Mo_Zn-doped MgZnO2 (Pmc2_1, 3.12% of Zn sites, 6.6×10^20 cm^-3), ordered alloy, periodic array of neutral dopants, at the undoped r2SCAN lattice, site symmetry 1, no spin-orbit coupling
functional: TASK on r²SCAN geometries
remark: not checked against measurements; another form is close in energy, and other methods may prefer it; its carriers are neither clearly free nor bound; the conduction band edge is ill-defined
energy change from undoped to doped crystal for the lowest majority-spin sublevel of the conduction band minimum: -0.407 eV
spectral weight carried by the lowest component of the split majority-spin conduction band edge: 24 %
doping-induced conduction band edge shift ΔE_c for the second split level from the bottom (majority spin): 0.035 eV
majority-spin spectral weight of the second-lowest split conduction-band-edge level: 72 %

the reaction Si(CH3)2* → SiCH3* + CH3* on Pt(111)
functional: rev-vdW-DF2
remark: this method missed its lab check
activation energy from the adsorbed reactant: 0.37 eV

CoCp2 adsorbed on amorphous HfO2 with 6.7 F per nm², molecular adsorption, coverage 0.84 nm⁻²
functional: r²SCAN+rVV10
remark: one small patch, and a learned potential made the glass; the surface is metastable, as it has a lower form
E_def,surf: 0.19 eV
ΔE_def of the adsorbate: 0.08 eV
adsorbate-surface interaction energy relative to the deformed fragments: -1.47 eV
nonlocal dispersion component of E_ads: -0.57 eV

wurtzite ZnO (space group P6_3mc), substitutional tin on the zinc site paired with substitutional silicon on the zinc site, charge +2, Cs symmetry, local vibrational mode: the highest of 6, mainly a stretch of O-Si
functional: r2SCAN
remark: its lab check passed, but had no case like this
Δω_harm (²⁸Si→³⁰Si at defect Si): -10.9 cm⁻¹
harmonic wavenumber shift Δν for ¹⁸O-for-¹⁶O substitution at one oxygen atom 1.62 Å from the defect's silicon: -29.6 cm⁻¹

HfSiO4 (space group I4_1/amd), substitutional cobalt on the hafnium site, net magnetization 4 μB (q = -1), 3 μB (q = -2)
functional: DD-r²SCAN
charge-state transition level (−/2−) referenced to the VBM: 3.08 eV
charge-state transition level (−/2−) under the CBM: 5.51 eV

a 2-atom Mn cluster on α-cristobalite SiO2(101) with 2.4 OSiMe3 and 2.4 OH per nm², lowest flat-lying form
functional: r²SCAN+rVV10
remark: may include a change of the surface itself; an atom lies within the surface
d_min(Mn-Mn) in the cluster: 2.61 angstrom
minimum distance to surface O atoms: 2.34 angstrom
Σq_Bader over the cluster atoms: 0.24 e
μ_spin(cluster), Hirshfeld: 9.7 μ_B
adhesion energy relative to the free cluster frozen in its supported geometry (positive = bound): 0.60 eV

an extra Ge atom in amorphous In2O3, charge +4, mean over cells
functional: PBEsol on r²SCAN geometries
remark: not checked against measurements; a learned potential made the glass; a lower path may be missing
overall barrier to travel 10 Å from the most stable position: 2.81 eV

reaction Si3H8* → SiH3SiH2SiH2* + H* on Ru/Si-terminated CsCl-type RuSi(110) with 2.1 trimethylenemethane (tmm) per nm² preadsorbed, 0.97 nm² cell, tmm: trimethylenemethane
functional: harmonic transition-state theory on rev-vdW-DF2
remark: this method missed its lab check on clean surfaces' barriers; an adsorbate has partly split; it may split as it lands
log10 of the forward rate constant in s⁻¹ at 200 °C: 0.5
log10 of the forward rate constant in s⁻¹ at 300 °C: 2.6
log10 of the forward rate constant in s⁻¹ at 400 °C: 4.1

Si3N4 on the polar planes of Al0.25Ga0.75N, Ga atom (bonded to 3 N at 1.87 to 2.10 Å and 1 Si at 2.47 Å; 1.8 Å from the defect's centre; 1.1 Å into the Al0.25Ga0.75N from the interface at the N face (000-1) of Al0.25Ga0.75N) at an N vacancy (charge -1; 0.8 Å into the Al0.25Ga0.75N from the interface at the N face (000-1) of Al0.25Ga0.75N) in a stack
functional: PBEsol ΔSCF on HSE06 geometries
remark: atoms' shifts narrowly missed their lab check; one small model of the interface
ΔE_B(Ga 2p) relative to the same atom in the defect-free system: -0.81 eV
Ga 2p binding-energy shift excluding final-state screening, vs. the same atom with no defect: -0.42 eV
final-state contribution to the Ga 2p core-level shift relative to the same atom without the defect: -0.39 eV

Ga vacancy near the interface between SiO2 and GaN(1-100), 6.3 Å into the GaN from interface 1, site bonded to 4 N
functional: HSE06
remark: one site in one model; shallow levels aren't counted; the defect moves or rebonds away from this site
energetically favoured charge state with E_F at the top of the GaN valence band: 3 e
charge state with the lowest formation energy for E_F at the CBM of GaN: -3 e

Ga_As near the HfO2/GaAs(110) interface, IF 1, upper (110) GaAs face against HfO2, depth 5.2 Å in GaAs, NN: 4 Ga
functional: r2SCAN
remark: one site in one model; one charge is only metastable; the same calculation in HSE06 missed its lab check
+1/0 CTL relative to the GaAs VBM: -0.10 eV

4H-SiC, substitutional titanium on the silicon site paired with substitutional scandium on the silicon site, 4H polytype, charge 0, spin 1/2, on the quasi-cubic site of Si and the quasi-cubic site of Si, about C1 symmetry, nucleus: Ti with 4 C at 1.93 to 2.02 Å, part of the defect, 5.13 Å from the atom with the most spin
functional: PBEsol on HSE06 geometries
remark: not checked against measurements
⁴⁷Ti quadrupolar coupling constant: -17.7 MHz

amorphous InGaZnO4, O atom (bonded to 2 In and 2 Zn; 2.61 Å from the defect) at an O vacancy with one H 2.4 Å away (charge -1; as H on metal; the missing O was bonded to 3 In and 1 Ga; the metals nearest to the vacant site are Ga at 1.4 Å, In at 1.9 Å, In at 2.1 Å, In at 2.5 Å and Ga at 3.4 Å)
functional: LAK on r²SCAN geometries
remark: such values missed their lab check; a learned potential made the glass; it may ionize in a larger cell; metals trap two of the electrons, and in HSE06 such forms are almost never as stable as charge +1
¹⁷O QCC (C_Q): 3.77 MHz

monoclinic ZrO2 (space group P2_1/c), substitutional nitrogen on the oxygen site paired with substitutional aluminum on the zirconium site, charge +1, spin 1/2, on the O site with 3 Zr at a mean 2.09 Å, about C1 symmetry, nucleus: Zr with 6 O at 2.03 to 2.30 Å and 1 N at 2.24 Å, 2.24 Å from the atom with the most spin
functional: HSE06
remark: this charge is never the stable one
quadrupole interaction constant eQV_zz/h for zirconium-91: -50.7 MHz
asymmetry parameter η: 0.34
spin density integrated over the atom's Voronoi cell: -0.012 electrons
PAW-sphere s spin population of the atom: -0.002 electrons
N_p↑ − N_p↓ in the atom's PAW sphere: -0.001 electrons
d-orbital spin population in the atom's PAW sphere: -0.009 electrons

CoF2(s) (space group P42/mnm), etch reaction CoF2(s) + Hhfac(g) → CoF(hfac)(g) + HF(g)
functional: HSE06-D3(BJ)//r²SCAN+rVV10
remark: only r2SCAN+rVV10 has a lab check's verdict
ΔE_overall per atom removed: 2.29 eV

a 4-atom Mn cluster on Ti(0001), lowest form found, unreacted with the surface
functional: RPBE
remark: the same calculation in r2SCAN+rVV10 missed its lab check; rests on an intact structure that is metastable against reacting with the surface; the slab's magnetism may be an artefact; its magnetic state differs between methods
average adatom–adatom binding energy per atom of the cluster, isolated-adatom reference (positive = attractive): 0.16 eV
energy cost of splitting off one atom as an isolated adatom: 0.14 eV
binding energy per atom relative to free atoms (positive = bound): 2.95 eV
dissociation energy into adsorbed 2-atom and 2-atom clusters: 0.26 eV

HfZrO4 (space group Pc), C on O's site next to La on Zr's site, polar orthorhombic phase, Hf and Zr in alternate (001) planes, charge +1, on the O site with 2 Hf at 2.13 to 2.25 Å and 2 Zr at 2.13 to 2.26 Å, atom: Hf with 6 O at 2.04 to 2.18 Å and 1 C at 2.38 Å, 2.4 Å from the defect
functional: r²SCAN ΔSCF
remark: such values missed their lab check, which had only other elements; the frozen core may make Hf's shifts 10 to 20% too large
Hf 4f core-level shift (CLS) referenced to the ideal bulk crystal: -0.35 eV
initial-state component of the hafnium 4f XPS chemical shift, referenced to the defect-free host: -0.16 eV
final-state relaxation contribution to the Hf 4f BE shift from the perfect-lattice value: -0.19 eV

β-Ga2O3 (space group C2/m), Ca on Ga's site next to a vacancy of Ga, charge -1, spin 1/2, on the Ga site with 4 O at a mean 1.84 Å and the Ga site with 6 O at a mean 2.00 Å, about C1 symmetry, nucleus: Ga with 4 O at 1.80 to 1.97 Å, 2.71 Å from the atom with the most spin
functional: PBEsol on HSE06 geometries
⁶⁹Ga quadrupole coupling constant: 43.9 MHz
spin density integrated over the atom's Voronoi cell: -0.001 electrons

Pt2Al3 (space group P-3m1), free-standing (01-12) nanofilm (thickness 1.06 nm), number of atomic layers N = 15
functional: PBEsol on rescaled r²SCAN geometries
remark: not checked against measurements
E − E_bulk per atom at 0 K: 0.319 eV per atom
energy relative to bulk, normalised to the nominal surface area (T = 0 K): 1.70 J m⁻²

transition state of the gas-phase protolysis NiCp(NO) + HCOOH → Ni(HCOO)(NO) + CpH, along the singlet reaction coordinate
functional: ωB97X-D3(BJ)
remark: spin-contaminated
bond-forming H···C distance: 1.34 angstrom
forming-bond H-C Mayer BO: 0.54

interstitial F in amorphous In-Ga-Zn oxide (In:Ga:Zn = 1:1:2), at a site where it rests at charge -1 as a fluoride ion, with F bonded to Zn at 2.18 Å, Zn at 2.19 Å, In at 2.35 Å, Zn at 2.37 Å, Fermi level at the conduction band minimum, against ½F2
functional: HSE06
remark: a learned potential made the glass; not checked against measurements; one site in one model
energy of formation for charge state -1: -3.13 eV

water-induced Si–F scission in Si(OH)3-F under aqueous conditions, associative path, 1 extra explicit water, pure water
functional: ωB97M-V/C-PCM//B3LYP-D4
remark: this method missed its lab check
Gibbs energy of activation at 25 °C taken as the largest increase from the reactants or any preceding minimum: 102.7 kJ/mol
log10 of the pseudo-first-order Eyring rate constant per bond in s⁻¹ at 25 °C in pure water: -5.2

interstitial O near the interface of amorphous HfO2 on monolayer MoS2, 0.2 Å into the monolayer MoS2 from interface 2, bonded to 1 Hf + 1 S at charge 0, bonded to 1 H + 2 Hf at charge -2, Fermi level at the VBM of monolayer MoS2, against O2 molecules
functional: HSE06+D3(BJ)
remark: one site in one model; not checked against measurements
formation energy for a defect charge of 0: -0.70 eV
formation energy for a defect charge of -1: 1.40 eV

interstitial Si near the interface of SiO2 on Si(001) (model 3), 1.0 Å into the amorphous SiO2 from interface 1, bonded to 3 O at charge +2, bonded to 1 H + 3 Si at charge 0, Fermi level at the VBM of Si, against Si
functional: HSE06
remark: one site in one model; not checked against measurements
formation energy for a defect charge of +2: 2.56 eV